Computed values

Within PBEsol, Ta3W3N4 in P4mm (+0.75% uniaxial strain along [001]) is found to have a density of states within about 0.2 eV of the Fermi level of 0.279 states/eV per atom, an energy relative to the unstrained cell of 0.821 meV/atom and a uniaxial stress, positive in tension of 3.558 GPa.